First-principles data

Within r²SCAN+D4, rhombohedral Li$_{3}$BiSeBr$_{4}$ in R3m is found to have a V/N of 27.0 Å³ per atom. Within HSE06+D3, orthorhombic Zn$_{2}$H$_{3}$(BF$_{4}$) in Pmn2$_{1}$ is found to have a V/N of 12.3 Å³ per atom. Within DFT (r2SCAN), hexagonal YPd$_{2}$Ga$_{3}$ in P6/mmm is found to have a photon-energy span of the hyperbolic band of 0.00 eV, a C* of 12, a CIELAB lightness of 77, a CIE a* of 0.00, a yellowness (b*) of 12 and a smallest principal value of ħω_p of 5.61 eV. Within DFT (r2SCAN), tetragonal HfTa$_{12}$O$_{29}$ in I$\bar{4}$m2 is found to have an enthalpy of formation of -2.99 eV atom⁻¹. trigonal ordered TlInSe$_{0.5}$S$_{1.5}$ in P$\bar{3}$m1 was studied in r²SCAN+rVV10, where its m$_{e}$* equals 0.35 m_0. rhombohedral CaHgO$_{2}$ in R$\bar{3}$m was studied in DFT (r2SCAN), where its m$_{e}$* equals 0.66 m_0. Sc2Rh6C in Fm-3m was studied in DFT (r2SCAN), where its volume-normalized absorption cross-section of a small spherical particle in water, averaged over λ = 700–1350 nm equals 6.0 μm² per μm³ and its volume-normalized absorption cross-section of a small spherical particle in water, averaged over λ = 400–700 nm equals 11.7 μm² per μm³. Within DFT (r2SCAN), trigonal Na$_{12}$Sn$_{2}$Te$_{3}$ in P$\bar{3}$m1 is found to have a V/N of 31.7 Å³ per atom. orthorhombic Sr$_{5}$LaAlSi$_{5}$ in Amm2 was studied in DFT (r2SCAN), where its magnetic moment per atom equals 0.00 μB/atom. rhombohedral Sn$_{3}$IrPO$_{4}$ in R3 was studied in DFT (PBE), where its volumetric mass density equals 7.45 g cm⁻³, its E$_{hull}$ (compound itself excluded from the hull) equals -20 meV/atom and its cohesive energy per atom equals 5.07 eV atom⁻¹. cubic MgRh$_{2}$Ga in Fm$\bar{3}$m was studied in DFT (PBEsol), where its enthalpy of formation equals -0.67 eV atom⁻¹. cubic Pd$_{2}$CuZn in Fm$\bar{3}$m was studied in DFT (PBEsol), where its phonon contribution to the resistivity at T = 300 K along the best-conducting axis, including spin-orbit effects equals 2.67 μΩ·cm, its maximum-to-minimum directional resistivity ratio including the spin-orbit interaction equals 1, its phonon-limited resistivity at 77 K from the Ziman formula, including spin-orbit coupling equals 0.47 μΩ·cm, its temperature coefficient of the phonon-limited resistivity at 300 K with spin-orbit coupling equals 0.355 % per K, its electron transport lifetime τ$_{tr}$ at 300 K (Drude model, SOC included) equals 55.6 fs and its ħω_p (PBEsol+SOC) equals 5.74 eV.